transition-state theory on r2SCAN+rVV10 predicts that the reaction BH2* → BH* + H* (decomposition of an adsorbed fragment; the group's H moves to a surface Ge atom that is three or more bonds from its site, and its B atom bonds to a surface Ge atom that is bonded to its site) at the two atoms of one dimer (Ge-BH2 and Ge-H) on otherwise clean Si(001)-(2×1) with a Ge top layer (2.36 nm² cell) (remark: this method missed its lab check on barriers; the surface rearranged as it relaxed) has a log10 of the rate coefficient for crossing the barrier, in s⁻¹, at 400 °C of 1.1, a log10 of the rate coefficient for crossing the barrier, in s⁻¹, at 600 °C of 3.9, a log10 of the rate coefficient for crossing the barrier, in s⁻¹, at 800 °C of 5.6 and a log10 of the rate coefficient for crossing the barrier, in s⁻¹, at 1000 °C of 6.8.
transition-state theory on rev-vdW-DF2//r2SCAN+rVV10 predicts that the etch step (*Si)2(*SiH)SiF + HF(g) + H2O(g) → (*Si)2SiF2 + *SiH2 + H2O(g) (HF breaking the Si-Si dimer bond, with H2O as the proton's relay; biaxially strained by -2%) on H-terminated Si(100)-(2×1) (one H per dimer atom) (1.14 nm² cell) (remark: r2SCAN+rVV10 missed its lab check on barriers) has a log10 k (k in s⁻¹, reaction from the adsorbed state, 25 °C) of -6.2, a log10 k (k in s⁻¹, reaction from the adsorbed state, 250 °C) of 1.1 and a log10 k (k in s⁻¹, reaction from the adsorbed state, 600 °C) of 5.0.
transition-state theory on ωB97M-V//r2SCAN+rVV10 with a CCSD(T) cluster correction predicts that the reaction O-H* + SiMe3(OEt) → O-SiMe3* + EtOH (first ligand exchange) on amorphous SiO₂ with 4.1 OH/nm² (1.45 nm² cell) (remark: r2SCAN+rVV10 missed its lab check on barriers; one patch of a glass that a learned potential made) has a log10 of the surface reaction rate constant in s⁻¹, starting from the adsorbed state, at 100 °C of -6.4, a log10 of the surface reaction rate constant in s⁻¹, starting from the adsorbed state, at 200 °C of -2.6, a log10 of the surface reaction rate constant in s⁻¹, starting from the adsorbed state, at 300 °C of -0.1 and a log10 of the surface reaction rate constant in s⁻¹, starting from the adsorbed state, at 400 °C of 1.6.
transition-state theory on rev-vdW-DF2//r2SCAN+rVV10 predicts that the reaction O-H* + Hf(NMe2)4 → O-Hf(NMe2)3* + HNMe2 (first ligand exchange) on amorphous InGaZnO4 with 6.9 OH per nm² (1.16 nm² cell) (remark: r2SCAN+rVV10 missed its lab check on barriers; a barrierless path may exist; a higher saddle may lie on the way; a lower path may exist; a more strongly bound state lies off this path; one patch of a glass that a learned potential made) has a log10 of the surface reaction rate constant in s⁻¹, starting from the adsorbed state, at 100 °C of 8.3, a log10 of the surface reaction rate constant in s⁻¹, starting from the adsorbed state, at 200 °C of 9.2, a log10 of the surface reaction rate constant in s⁻¹, starting from the adsorbed state, at 300 °C of 9.8 and a log10 of the surface reaction rate constant in s⁻¹, starting from the adsorbed state, at 400 °C of 10.2.
transition-state theory on r2SCAN+rVV10 predicts that the reaction N-H* + HfCl4 → N-HfCl3* + HCl (first ligand exchange) on TiN(111), with a full layer of NH in the places of the next N (0.93 nm² cell) (remark: this method missed its lab check on barriers) has a log10 of the surface reaction rate constant in s⁻¹, starting from the adsorbed state, at 100 °C of 9.3, a log10 of the surface reaction rate constant in s⁻¹, starting from the adsorbed state, at 200 °C of 10.1, a log10 of the surface reaction rate constant in s⁻¹, starting from the adsorbed state, at 300 °C of 10.6 and a log10 of the surface reaction rate constant in s⁻¹, starting from the adsorbed state, at 400 °C of 11.0.
transition-state theory on RPBE//r2SCAN+rVV10 predicts that the reaction NH2* → NH* + H* (decomposition of an adsorbed fragment; the group's H moves to a surface Si atom that is two bonds from its site) at two neighbouring top atoms (Si-NH2 and bare Si) on 4H-SiC(0001), otherwise H-terminated (0.98 nm² cell) (remark: r2SCAN+rVV10 missed its lab check on barriers) has a log10 of the rate coefficient for crossing the barrier, in s⁻¹, at 1100 °C of 7.0, a log10 of the rate coefficient for crossing the barrier, in s⁻¹, at 1350 °C of 7.9 and a log10 of the rate coefficient for crossing the barrier, in s⁻¹, at 1600 °C of 8.6.